{"formula": "Pt7Sn", "sg": "Fm-3m", "case": "Ir substituting for Pt (next to 12 Pt), 1 in 28", "xc": "HSE12", "D(E) averaged from about 0.4 eV below to about 0.4 eV above EF [states/eV per atom]": 0.648}
{"formula": "SnMnTl2Cl6", "sg": "No. 148", "case": "Cr_Mn, site fraction 1/4", "xc": "r²SCAN", "remark": "not the ground state", "net spin magnetisation per cell [μB]": 19, "largest atomic spin magnetic moment [μB]": 4.535}
{"formula": "Al2SbBi", "sg": "I-42d", "case": "(110) surface, 8.8 Å film", "xc": "r2SCAN+rVV10", "valence band maximum below the vacuum level [eV]": 4.82}
{"formula": "TaPt6Al", "sg": "P4/mmm", "case": "neutral Al-on-Pt antisite (next to 8 Pt and 4 Ta), 32-atom cell", "xc": "MS-PBEl", "D(E) averaged from about 0.4 eV below to about 0.4 eV above EF [states/eV per atom]": 0.458}